First-principles data

crystal & space group & system & theory & remark & result \\
\hline
beta-SiC & - & B incorporated on the Si sublattice (B_Si), [defect] = 1×10²⁰ cm⁻³, q = -1, ignoring scattering from mobile carriers & r2SCAN + T-matrix and Boltzmann transport & this method missed its lab check on dopants that give free carriers; the defect's scattering is probably a little low & lattice thermal conductivity κL at room temperature including only the force-constant perturbation of the defect 441 W/(m K) \\
zinc-blende GaP & F-43m & As on Ga's site, neutral & PBEsol (partly with r2SCAN force constants) + T-matrix and Boltzmann transport & the same calculation in r2SCAN missed its lab check; from a small supercell, whose images affect the defect strongly; the force constants are rough & lattice thermal conductivity (LTC) with 1 × 10^17 defects/cm^3 at room temperature 94.7 W/(m K); phonon heat conductivity for 1 × 10¹⁸ defects per cubic centimetre at room temperature 82.3 W/(m K); lattice thermal conductivity (LTC) with 1 × 10^19 defects/cm^3 at room temperature 54.0 W/(m K); κL at room temperature with 1 × 10²⁰ defects/cm³ 26.9 W/(m K); κ_lat(300 K) at a defect concentration of 1×10²¹ cm⁻³ 9.78 W/(m K) \\